DFT results

- O3-NaScO2 in R-3m: r²SCAN net spin moment 0.00 μB/atom
- cubic RbPbBr3 in Pm-3m: r2SCAN+rVV10 net spin moment 0.00 μB/atom
- MoPt₂Si₃ in Pmc2₁: r²SCAN net spin moment 0.00 μB/atom